First-principles data

vdW-DF2 run on ordered Cd₀.₈Zn₀.₂S (R3m), under biaxial strain of +2.4% in the (0001) plane, other dimensions fixed finished: harmonic mean of the directional hole effective masses = 0.311 m_0
DFT (r2SCAN) run on Pb₃HgS₂Se₂ (R3m) finished: average electron effective mass = 0.17 m_0
DFT (PBEsol) run on InAl₄BN₆ (Cm) (remark: doubtful) finished: harmonic mean of the directional hole effective masses = 0.727 m_0
hybrid DFT (HSE06) run on LuInOSe₂ (Aem2), in the LaInOSe₂ lattice finished: calculated minimum direct band gap = 1.631 eV
hybrid DFT (HSE06) run on NaCuHgSiS₄ (I4̄) finished: formation energy = -0.66 eV atom⁻¹
GW (G0W0 from PBE) run on SeF₆ (Im3̄m), at 6 gigapascals finished: calculated minimum direct band gap = 9.238 eV
PBEsol+DMFT run on Tl₂VSCl₅ (I4mm), ε_biax = +1% in the (001) plane finished: calculated bandgap = 0.55 eV
DFT (LDA) run on MoNi₉Sb₂ (P4/mmm) (remark: doubtful: it includes the strain energy of another functional's geometry) finished: formation energy = -0.06 eV atom⁻¹
DFT (PBEsol) run on Ti₃TaCo₄Al₄ (Pmm2), under biaxial strain of +1% in the (001) plane, other dimensions fixed finished: density of states within about 0.4 eV of the Fermi energy = 1.037 states/eV per atom, elastic strain energy = 3.029 meV atom⁻¹, mean in-plane stress σ∥ (positive = tensile) = 3.403 GPa
DFT (r2SCAN) run on Hg₂Pb₂SSe₃ (P3m1) finished: average electron effective mass = 0.10 m_0
DFT (PBEsol) run on Ti₆C₅S (C2/m), at 3 gigapascals finished: atomic volume = 10.6 Å^3/atom
TM run on ZrC₁₂ (Fm3̄m) finished: atomic volume = 7.0 Å^3/atom
DFT (PBEsol) run on ordered AlAs₀.₂₅Sb₀.₇₅ (Pc) finished: atomic volume = 27.6 Å^3/atom
PET-OMat-S (machine-learned potential) run on CoNiAl (P3m1) finished: VRH shear modulus G = 66.94 GPa, polycrystalline Young's modulus (Hill) = 174.3 GPa, elastic tensor component C11 = 224.6 GPa, elastic tensor component C12 = 110.7 GPa, elastic tensor component C13 = 89.70 GPa, elastic tensor component C33 = 298.4 GPa
hybrid DFT (HSE06) run on CoNiIn6 (P4/mmm) finished: density of states within about 0.2 eV of the Fermi energy = 0.344 states/eV per atom, spin polarisation of the electronic states near the Fermi level = -3.11 %, largest local magnetic moment (spin contribution) = 1.681 μB
HSEsol run on Ga₂NSb (P3m1), at 15 gigapascals finished: calculated bandgap = 0.00 eV
MACE-MPA-0 (machine-learned potential) run on Sr2CoZnO2S2 (P3m1) (remark: without LO-TO splitting) finished: highest phonon wavenumber at q = 0 (without LO–TO splitting) = 558 cm⁻¹
OFR2 run on WMo₂TaO₈ (P2/m), shear strain of +1.12% between the [100] and [001] directions finished: density of states within about 0.4 eV of the Fermi energy = 0.432 states/eV per atom
MACE-MPA-0 (machine-learned potential) run on Hf₅Ga₂Ge₃ (R3̄m) finished: lowest optical phonon frequency at Γ (imaginary shown as negative) = 47.33 cm⁻¹
DFT (r2SCAN) run on InGa₂P₂Sb (Imm2), ε_biax = +0.5% in the (010) plane finished: elastic strain energy = 0.497 meV atom⁻¹, mean in-plane stress σ∥ (positive = tensile) = 0.708 GPa
PET-OMat-S (machine-learned potential) run on HgInPTe (R3m) finished: VRH shear modulus G = 17.17 GPa, polycrystalline Young's modulus (Hill) = 45.31 GPa, elastic tensor component C11 = 67.97 GPa, elastic tensor component C12 = 24.98 GPa, elastic tensor component C13 = 26.92 GPa, elastic tensor component C33 = 85.92 GPa
PET-OMAD-S (machine-learned potential) run on Pt₂Zn₄AlSi (P6̄m2) finished: atomic volume = 15.1 Å^3/atom
DFT (r2SCAN) run on HgZr2Mo (P4/mmm) finished: ρ_calc = 9.865 g/cm³, average nearest-neighbor distance ⟨dNN⟩ = 2.926 Å, lattice constant a = 3.448 Å, c lattice constant = 6.781 Å, average Hg-site bond length (14 nearest neighbors) = 3.222 Å
MACE-MPA-0 (machine-learned potential) run on MoCo2NiSi5 (Cm) finished: compression modulus = 177 GPa